Task: estimate the r²SCAN result for Zn_Al (site 2 of 5) in AgAl₇La₂ (P4̄m2) (1 in 28).
Answer: density of states within about 0.4 eV of the Fermi level 0.297 states/eV per atom

Task: estimate the r²SCAN result for Cu_Se⁰ (next to 2 Cu and 2 Pd) in Cu₂PdSe₄ (Imma) (28-atom cell).
Answer: density of states within about 0.4 eV of the Fermi level 0.589 states/eV per atom

Q: What does GGA-PBEsol give for the (100) face of uranous-uranic oxide (Cmmm) (10.4 Å film) (remark: doubtful)?
A: The work function is 4.70 eV.

Q: What does GGA-PBEsol give for Mo_Zr (next to 4 Sc and 8 Zr) in Sc₄Zr₅ (I4/mmm) (1 in 15)?
A: The density of states within about 0.4 eV of the Fermi level is 1.388 states/eV per atom.

Task: estimate the WC result for the (110) face of Cl₂KTl (Fm3̄m) (5.3 Å film).
Answer: electron affinity 1.69 eV

Q: What does r2SCAN+rVV10 give for Te_Bi (site 2 of 2) in BiO₃Sr (C2/c) (1 in 8)?
A: The substitution energy is -0.85 eV.

Task: estimate the GGA-PBEsol result for Rb2MgI4 (I4/mmm).
Answer: shear modulus (Hill average) 5.40 GPa, Young's modulus (Hill average) 14.35 GPa, elastic constant C11 27.39 GPa, elastic constant C12 5.34 GPa, elastic constant C13 8.47 GPa and elastic constant C33 27.12 GPa

Q: What does PET-MAD-S 1.6 (machine-learned potential) give for V_Rh⁰ (6-fold site) in Ge₆Lu₄Rh₇ (Im3̄m) (34-atom cell, from the pure elements)?
A: The formation energy is 2.64 eV.

Q: What does LDA give for Se_Ag⁰ (next to 3 Ag, 3 Se and 1 Te) in Ag₂SeSrTe (P3m1) (30-atom cell)?
A: The theoretical widest gap near the Fermi level is 0.564 eV and the theoretical gap between filled and empty levels is 0.000 eV.

Task: estimate the rMS-RPBEl result for Mg_Pd⁰ in Mg₅Pd (P4/mmm) (24-atom cell, Pd-rich) (remark: doubtful: it includes the strain energy of another functional's geometry).
Answer: formation energy 2.28 eV

Task: estimate the PET-OMat-S (machine-learned potential) result for Zr_Nb in LaLi₃Nb₄O₁₂ (Im3̄) (1 in 8).
Answer: substitution energy -2.54 eV

Task: estimate the r²SCAN result for the (110) face of AgHf₃Mn₂ (P4/mmm) (6.6 Å film) (remark: doubtful).
Answer: work function 4.15 eV